DFT results

r2SCAN+rVV10 gives C₁₀H₁₆O₅ (space group No. 4) an E(VB) − E(VB−1) of 0.00 eV.
r2SCAN gives La₂HgO₄ (space group No. 12) an E(VB) − E(VB−1) of 0.01 eV.
r2SCAN predicts that CuHg2BS4 (space group I-4) has an E(VB) − E(VB−1) of 0.00 eV.
r2SCAN+rVV10 gives C₉H₆Cl₄N₄O₂ (space group No. 2) an E(VB) − E(VB−1) of 0.02 eV.
r2SCAN+rVV10 gives Ga₂Te₂Se (space group No. 9) an E(VB) − E(VB−1) of 0.00 eV.
r2SCAN gives ordered Li₂Sr₀.₅Ca₀.₅SiO₄ (space group No. 57) an E(VB) − E(VB−1) of 0.00 eV.
r2SCAN predicts that Y₄(Te₄O₁₀)(SO₄)₄ (space group No. 2) has an E(VB) − E(VB−1) of 0.01 eV.
r2SCAN predicts that Ba₃Y₂WO₉ (space group No. 71) has an E(VB) − E(VB−1) of 0.35 eV.
r2SCAN+rVV10 predicts that ordered Hg₀.₂Cd₀.₈Se (space group No. 160) has an E(VB) − E(VB−1) of 0.00 eV.
r2SCAN+rVV10 predicts that Ba₃Sc₂Sb₄ (space group No. 12) has an E(VB) − E(VB−1) of 0.71 eV.
r2SCAN predicts that Be₄H₇Cl (space group No. 31) has an E(VB) − E(VB−1) of 0.00 eV.
r2SCAN gives NaSrNb2O6F (space group I-4m2) an E(VB) − E(VB−1) of 0.04 eV.